With r2SCAN+rVV10, we obtain for klockmannite CuSe (P6$_3$/mmc, #194) a calculated E$_{gap}$ of 0.00 eV.

With DFT (PBE), we obtain for SnZrCo$_2$H$_6$ (Amm2, #38) (FM) a calculated E$_{gap}$ of 0.00 eV.

Measurements on SiC (P63mc) find a band gap of 3.23 eV (4H, approximate). With HSE06@PBE, we obtain for 4H-SiC (P6$_3$mc, #186) a calculated E$_{gap}$ of 3.18 eV.

With HSE06+D3(BJ), we obtain for In7P5As2 (Imm2) (Imm2 order with 29% unlike pairs) a calculated E$_{gap}$ of 1.05 eV.